DFT results

We ran rev-vdW-DF2//r2SCAN+rVV10 on the reaction HF(g) → HF(surface, split or whole) on GaN(10-10), with one OH on each top Ga and one H on each top N, after adsorbing 1.0 HF per nm² (0.99 nm² cell) (remark: not checked against measurements; a rebuilt layer, which a real surface needn't reach) and found that its avg. reaction energy, zero to current coverage is -1.12 eV.